Computed values

compound	symmetry	case	method	remark	result
AlN	-	S at the N position adjacent to Ca at the Al position (SN–CaAl), charge 0, atom: S with 3 Al at 2.18 Å and 1 Ca at 2.47 Å, part of the defect	PBEsol ΔSCF on r²SCAN geometries	such values missed their lab check, which had only other elements	core-level S 2p binding-energy shift (relative to S on N's site at charge +1) -0.73 eV
monoclinic HfO₂	-	Zr at the Hf position adjacent to S at the O position (ZrHf–SO), charge +2, on the O site with 3 Hf at 2.04 to 2.14 Å, atom: S with 1 O at 1.71 Å, 1 Zr at 2.50 Å and 4 Hf at 2.51 to 3.34 Å, part of the defect	r²SCAN ΔSCF	such values missed their lab check, which had only other elements	core-level S 2p binding-energy shift (relative to S on O's site at charge 0) 3.13 eV; initial-state part of the S 2p shift (relative to S on O's site at charge 0) 3.09 eV; final-state (screening) part of the S 2p shift (relative to S on O's site at charge 0) 0.04 eV
GaN	-	S at the N position adjacent to F at the N position (SN–FN), charge +1, atom: S with 4 Ga at 2.26 to 2.38 Å, part of the defect	HSE06 ΔSCF on r²SCAN geometries	such values missed their lab check, which had only other elements	core-level S 2p binding-energy shift (relative to S on N's site at charge +1) -0.18 eV
zinc-blende ZnS	F-43m	Pb on Zn's site, charge +2, atom: S with 3 Zn at 2.42 Å and 1 Pb at 2.52 Å, 2.5 Å from the defect	HSE06 ΔSCF on r²SCAN geometries	such values missed their lab check, which had only other elements	core-level S 2p binding-energy shift (relative to the perfect crystal) 1.34 eV
single-layer MoS₂ with an amorphous Al₂O₃ overlayer	-	S atom (bonded to 3 Mo at 2.35 to 2.36 Å; 3.1 Å from the defect's centre; 1.5 Å into the monolayer MoS2 from the other interface) at an S vacancy (charge 0; 1.6 Å into the monolayer MoS2 from the interface) in a stack	r²SCAN ΔSCF on HSE06+D3(BJ) geometries	atoms' shifts narrowly missed their lab check; one small model of the interface	core-level S 2p binding-energy shift (relative to the same atom without the defect) -0.03 eV